Compound, Space group, Case, experiment, Theory, Result
LiBiCl6, No. 148, "uniaxial strain ∥ [0001]: +2%, transverse dimensions constant", -, GGA-PBEsol, lowest zone-centre optic mode frequency (negative when imaginary) 66.56 cm⁻¹
GaBAs2, R3m, +2% biaxial strain in the (10-10) plane, -, PBE+D3, lowest zone-centre optic mode frequency (negative when imaginary) 77.78 cm⁻¹
BaSr2Hf3O9, P-3m1, -, -, GGA-PBE, lowest zone-centre optic mode frequency (negative when imaginary) -111.8 cm⁻¹
ordered Ga0.75Al0.25As, No. 156, -, -, GGA-PBE, lowest zone-centre optic mode frequency (negative when imaginary) 49.46 cm⁻¹
CaF2, Fm-3m, +4.5% shear strain between [001] and [110], "unstrained CaF2 (Fm-3m): electronic permittivity 2.05, refractive index 1.4 (at 4000 nm)", GGA-PBEsol, lowest zone-centre optic mode frequency (negative when imaginary) 228.6 cm⁻¹; average high-frequency dielectric constant 2.316; static refractive index n(0) averaged over directions 1.522
KTlCl2, P-3m1, -, -, GGA-PBE, lowest zone-centre optic mode frequency (negative when imaginary) 34.19 cm⁻¹; average high-frequency dielectric constant 3.047
Sc8YInN10, P-1, -, -, MACE-MPA-0 (machine-learned potential), lowest zone-centre optic mode frequency (negative when imaginary) 135.8 cm⁻¹
Na4OsN2S, No. 123, -, -, MACE-MPA-0 (machine-learned potential), lowest zone-centre optic mode frequency (negative when imaginary) 29.83 cm⁻¹